First-principles data

Q: What does LDA on r²SCAN+rVV10 geometries give for an isolated AlN(10-10) slab of 6 cation planes built from the P6_3mc wurtzite phase (3×2, bare, 1 In for Al per cell (92 Å²), dopants in the cation layer just beneath the outermost one) (remark: the same calculation in r2SCAN+rVV10 missed its lab check)?
A: The E_seg(In) vs. slab center, negative means segregation is favored is -0.109 eV per In.

Task: estimate the LDA on r²SCAN+rVV10 geometries result for a free-standing (001) film of 6 cation layers cut from monoclinic (P21/c) Hf0.5Zr0.5O2 (Hf and Zr in alternate planes, 2×1 cell, bare, doped with 2 In for Hf and 1 O vacancy per 53 Å² cell, dopants in the second cation layer at the face with the lower vacuum level before doping) (remark: the same calculation in r2SCAN+rVV10 missed its lab check; includes a lasting rearrangement of the host).
Answer: E_seg(In) vs. slab center, negative means segregation is favored -0.204 eV per In